| Formula | Symmetry | System | Method | Remark | Result |
|---|---|---|---|---|---|
| ruthenium monosilicide (RuSi) | #221 | substitutional Ir on the Si site | r2SCAN | not checked against measurements | solution energy (against bulk Ir and bulk Si) 2.90 eV |
| zirconium(IV) carbide (ZrC) | #225 | O interstitial, most stable site, O takes a site of C and pushes that atom out, O next to 6 Zr and 1 C, host C displaced off the lattice sites, O taken from O2 gas | PBEsol on rescaled r2SCAN geometries | not checked against measurements | solution energy (without zero-point energy) -1.05 eV; solution energy (with zero-point energy from r2SCAN) -1.04 eV |
| dinickel silicide (Ni2Si) | #62 | Cu interstitial | RPBE on r2SCAN geometries | not checked against measurements | solution energy (against bulk Cu) 3.41 eV |
| Ru2Al3 intermetallic | #139 | V_Al–B complex, the lowest of the inequivalent Al sites, B next to 4 Ru and 1 Al, including the vacancy's formation, B taken from B2H6 with release of H2, removed Al referred to the pure element | PBEsol on rescaled r2SCAN geometries | not checked against measurements | solution energy (without zero-point energy) 1.20 eV; solution energy (with zero-point energy from r2SCAN) 0.86 eV |
| zirconium disilicide (ZrSi2) | #63 | substitutional K on the Zr site, rich limits set by the pure elements or spontaneous vacancies, ignoring other compounds | RPBE on r2SCAN geometries | not checked against measurements | solution energy (Zr-rich, K from bulk K) 4.94 eV; solution energy (Si-rich, K from bulk K) 3.28 eV |
| a-GeS2 | - | one Kr atom, at one cell's lowest site, centred 3.81 Å from the nearest atom of the undisturbed glass, closest contact Kr to S 3.82 Å | PBE0-D3(BJ) on r2SCAN+rVV10 geometries | not checked against measurements; a learned potential made the glass | solution energy (from the free gas, negative if bound) -0.33 eV |
| trimolybdenum silicide (Mo3Si) | #223 | Ru interstitial | RPBE on r2SCAN geometries | not checked against measurements | solution energy (against bulk Ru) 5.51 eV |
| platinum dialuminide (PtAl2) | #225 | substitutional Ir on the Pt site | r2SCAN | not checked against measurements | solution energy (against bulk Ir and bulk Pt) 0.58 eV |
| titanium diboride (TiB2) | #191 | Mn interstitial | optB86b-vdW on r2SCAN geometries | not checked against measurements; may not be converged with the cell's size | solution energy (against bulk Mn) 8.08 eV |
| Na_i in amorphous NbN | - | relaxed from the largest voids, mean over sites | RPBE on r2SCAN geometries | not checked against measurements; a learned potential made the glass; an estimate, as the glass settled further at some sites; the glass settled further at some sites | solution energy (against bulk Na) 1.26 eV |
| tungsten mononitride (WN) | #221 | Br interstitial, most stable site, Br takes a site of N and pushes that atom out, Br next to 3 W and 7 N, host N/W displaced off the lattice sites, Br taken from HBr with release of H2 | RPBE on rescaled r2SCAN geometries | not checked against measurements; the lowest interstitial has a host atom off its site, which may take a high barrier to reach; in the undisturbed crystal it would dissolve less, bind to vacancies much more strongly and perhaps move faster; the small cell strains the interstitial, raising its energy | solution energy (without zero-point energy) 6.05 eV; solution energy (with zero-point energy from r2SCAN) 6.07 eV |
| NbSi2 | P6222 | Cu on Nb's site | r2SCAN | not checked against measurements | solution energy (against bulk Cu and bulk Nb) 3.59 eV |
| zirconium(III) nitride (ZrN) | #225 | substitutional Ga on the N site | RPBE on r2SCAN geometries | not checked against measurements | solution energy (against bulk Ga and N2) 5.90 eV |
| an extra Mo atom in amorphous As2Se3 | - | charge +3, Fermi level at mid-gap, mean over cells' lowest sites | HSE06 on r2SCAN geometries | not checked against measurements; a learned potential made the glass; the guest binds to a flaw of the glass in some cells | solution energy (against a free Mo atom) -3.81 eV |
| Ta4N5 | I4/m | Zr on Ta's site | PBEsol on r2SCAN geometries | not checked against measurements | solution energy (against bulk Zr and bulk Ta) -1.09 eV |
| TiSi | Pnma | interstitial Br, most stable site, Br taken from HBr with release of H2 | RPBE on rescaled r2SCAN geometries | not checked against measurements; the lowest interstitial has a host atom off its site, which may take a high barrier to reach; in the undisturbed crystal it would dissolve less, bind to vacancies more strongly and perhaps move faster; the small cell strains the interstitial, raising its energy | solution energy (without zero-point energy) 6.95 eV; solution energy (with zero-point energy from r2SCAN) 6.96 eV |
| divanadium nitride (V2N) | #162 | substitutional Zn on the N site, the lowest of the inequivalent sites | optB86b-vdW on r2SCAN geometries | not checked against measurements | solution energy (against bulk Zn and N2) 7.19 eV |
| titanium disilicide (TiSi2) | #63 | substitutional Co on the Si site, the lowest of the inequivalent sites | PBEsol on r2SCAN geometries | not checked against measurements | solution energy (against bulk Co and bulk Si) -0.13 eV |
| IrAl intermetallic | #221 | substitutional Fe on the Al site | r2SCAN | not checked against measurements; the ideal crystal is unstable in this method | solution energy (against bulk Fe and bulk Al) 1.64 eV |
| a-TiSi2O6 | - | one Xe atom, at one cell's lowest site, centred 3.24 Å from the nearest atom of the undisturbed glass, closest contact Xe to O 3.39 Å | r2SCAN on r2SCAN+rVV10 geometries | not checked against measurements; a learned potential made the glass; bonds of the glass change | solution energy (from the free gas, negative if bound) 0.06 eV |
| columbium carbide (NbC) | #225 | Si interstitial | optB86b-vdW on r2SCAN geometries | not checked against measurements | solution energy (against bulk Si) 6.14 eV |
| a-ZrSiO4 | - | one H2O molecule, at one cell's lowest site, centred 2.35 Å from the nearest atom of the undisturbed glass, closest contact H to O 1.55 Å | rev-vdW-DF2 on r2SCAN+rVV10 geometries | not checked against measurements; a learned potential made the glass; for the intact gas, which may also react with the glass | solution energy (from the free gas, negative if bound) -1.13 eV |
| extra Ta atom in FSG dielectric (SiOF) (7% F) | - | charge +2, Fermi level at mid-gap, mean over cells' lowest sites | r2SCAN | not checked against measurements; the glass is a bond-switching model | solution energy (against bulk Ta) 5.34 eV; solution energy (against a free Ta atom) -2.58 eV |
| trinickel silicide (Ni3Si) | #221 | substitutional Sn on the Si site | RPBE on r2SCAN geometries | not checked against measurements | solution energy (against bulk Sn and bulk Si) 1.46 eV |